Calculated properties

crystal  system  method  remark  result
B3 (zinc blende) ZnO containing 4.17 at.% substitutional Na (cation-site basis) and 2.08% compensating V_O (O-site basis)  stress-free, Zn46Na2O47 SQS supercell, one configuration  HSE06 on r2SCAN+rVV10 geometries  not checked against measurements  highest filled level relative to the wurtzite phase's (aligned at the anions) 0.01 eV; lowest empty level relative to the wurtzite phase's (aligned at the anions) -0.11 eV
the aqueous conversion of [Ce(H3SiO4)2(H2O)6]⁺ (square antiprismatic, doublet, ligand bound by 2 O, protonated at O ×6) to [Ce(H3SiO4)2(H2O)5]⁺ (capped trigonal prismatic, doublet, ligand bound by 2 O, protonated at O ×6)  balanced by liquid water; ligand, in any protonation state: silicate  ωB97M-V/SMD//B3LYP-D4 with 12 explicit outer waters and a learned potential's vibrations  not checked against measurements; unsure by about 10 kJ/mol  standard Gibbs energy change at 25 °C 8.0 kJ/mol